We ran PBEsol on perovskite BaTiO$_3$ where K substitutes for 1 Ba and Ta substitutes for 1 Ti, per 8 formula units (single quasirandom configuration, fully relaxed at zero pressure) (remark: not checked against measurements) and found that its relative energy ΔE referenced to 0.875 perovskite BaTiO$_3$ and 0.125 perovskite KTaO$_3$ is 23.5 meV per formula unit.